First-principles data

| Formula | Space group | Case | Functional | Remark | Atomic spin population (Voronoi partitioning) [electrons] | N_d↑ − N_d↓ in the atom's PAW sphere [electrons] |
|---|---|---|---|---|---|---|
| orthorhombic hafnium oxide (HfO2) | Pca2_1, #29 | Ta-for-Hf substitution neighboring an interstitial H atom, charge -1, spin 1/2, about C1 symmetry, nucleus: Hf with 7 O at 2.06 to 2.25 Å, 3.67 Å from the atom with the most spin | HSE | the electron may be partly the host's own | 0.003 | 0.003 |